First-principles data

Formula & Symmetry & Case & Method & Result \\
\hline
lanthanum gold silver germanide La$_2$Au$_4$AgGe$_3$ & P-4m2, no. 115 & neutral Ge vacancy (VGe) (5-fold site), 30-atom cell & r2SCAN-L & density of states within about 0.4 eV of the Fermi level 0.460 states/eV per atom \\
intermetallic TiCo$_2$Ni$_3$Al$_4$ & P4mm, no. 99 & substitutional Zn on the Al site (ZnAl) (site 2 of 4), 25% Zn & TPSS & density of states within about 0.4 eV of the Fermi level 0.622 states/eV per atom \\
intermetallic VPd$_9$Sn$_2$ & P4/mmm, no. 123 & - & DFT-PBEsol & density of states within about 0.4 eV of the Fermi level 0.554 states/eV per atom; spin polarisation near the Fermi level 38.37 %; largest spin moment on one atom 0.967 μB \\
intermetallic Sc$_2$ZrGa$_9$ & P4/mmm, no. 123 & neutral O in an interstitial position (O$_\text{i}$), 24-atom cell & DFT-PBEsol & density of states within about 0.4 eV of the Fermi level 0.372 states/eV per atom \\
yttrium scandium boride YScB$_4$ & P6/mmm, no. 191 & neutral antisite Y on the Sc sublattice (YSc), 24-atom cell & DFT-HSE06 & density of states within about 0.4 eV of the Fermi level 0.237 states/eV per atom \\
Ru2RhAl3 & P4/mmm & neutral Ru vacancy, 24-atom cell & DFT (LDA) & density of states within about 0.4 eV of the Fermi level 0.506 states/eV per atom \\
HfTaNbWC$_4$ & Cm, no. 8 & - & rVV10 & density of states within about 0.4 eV of the Fermi level 0.320 states/eV per atom \\
tin copper oxide Sn$_3$CuO$_4$ & - & substitutional As on the O site (AsO) (next to 1 Cu) in a sheet, 25% As & DFT-HSE06 & density of states within about 0.4 eV of the Fermi level 0.181 states/eV per atom \\
intermetallic Ti$_5$Ga$_{11}$ & P4mm, no. 99 & - & SOGGA & density of states within about 0.4 eV of the Fermi level 0.418 states/eV per atom \\
HfTiF6 & Fm-3m & - & PBEsol+SOC & density of states within about 0.4 eV of the Fermi level 0.442 states/eV per atom; largest spin moment on one atom 1.517 μB; largest orbital moment on one atom, in size 0.077 μB \\
C11b MoGe$_2$ & - & substitutional Si on the Ge site (SiGe), 1 in 18 & DFT-PBEsol & density of states within about 0.4 eV of the Fermi level 0.244 states/eV per atom \\
tungsten titanium vanadium oxide WTiV$_2$O$_8$ & Cmmm, no. 65 & - & MS0 & density of states within about 0.4 eV of the Fermi level 0.247 states/eV per atom; spin polarisation near the Fermi level 72.89 %; largest spin moment on one atom 1.686 μB \\